{"formula": "RuCoGeSi", "sg": "P21", "case": "(100) surface, 9.3 Å film", "xc": "r²SCAN", "net spin moment [Bohr magnetons per atom]": 0.16}
{"formula": "MnFeGe4", "sg": "I422", "case": "(100) slab, 5.8 Å film", "xc": "GGA-PBEsol", "net spin moment [Bohr magnetons per atom]": 0.57}
{"formula": "MnCoAl2", "sg": "P4/mmm", "case": "(110) slab, 5.9 Å film", "xc": "GGA-PBEsol", "net spin moment [Bohr magnetons per atom]": 0.80}
{"formula": "NiFe", "sg": "P-6m2", "case": "(11-20) slab, 6.2 Å film", "xc": "r²SCAN", "net spin moment [Bohr magnetons per atom]": 1.87}